Crystal, Case, Functional, Remark, Initial-state ΔBE(O 1s) vs. the O mean in the defect-free film [eV], Initial-state O 1s core-level shift (CLS) from the same atom's binding energy in the pristine structure [eV]
low-density non-crystalline InGaZnO4 (mass density 5.24 g/cm³), "O atom (of a hydroxyl; neighbours Ga at 1.96 Å (which has 4 O), Zn at 2.04 Å (5 O), In at 2.52 Å (6 O); H at 0.984 Å; 0.98 Å from the defect) at interstitial H (charge +1; as a hydroxyl; nearest metals Ga at 2.4 Å, Zn at 2.5 Å, In at 2.9 Å, Zn at 2.9 Å and Zn at 3.0 Å)", r²SCAN, "not checked against measurements; a learned potential made the glass; includes a lasting rearrangement of the glass; without the cell's charged background, about 0.2 eV higher per unit of positive charge; with the core hole its sign may differ", 1.07, 1.02
amorphous indium gallium zinc oxide with an atomic ratio of In:Ga:Zn = 1:1:2, "O atom (bonded to 2 In and 2 Zn; 3.24 Å from the defect) at an O vacancy (charge +2; the missing O was bonded to 2 In and 2 Zn; nearest metals In at 2.0 Å, Zn at 2.4 Å, In at 2.5 Å, Zn at 3.2 Å and Zn at 3.3 Å)", r²SCAN, "not checked against measurements; a learned potential made the glass; includes a lasting rearrangement of the glass; without the cell's charged background, about 0.2 eV higher per unit of positive charge; with the core hole its sign may differ", 0.13, 0.23
amorphous In-Ga-Zn oxide (In:Ga:Zn = 4:2:3), "O atom (bonded to 1 In, 1 Ga and 1 Zn; 2.68 Å from the defect) at interstitial H (charge -1; as H on metal; nearest metals Zn at 1.6 Å, In at 2.1 Å, In at 2.9 Å, In at 3.0 Å and In at 3.1 Å)", r²SCAN, "not checked against measurements; a learned potential made the glass; usually not the lowest form at this charge; without the cell's charged background, about 0.2 eV higher per unit of positive charge; with the core hole its sign may differ", -0.01, -0.12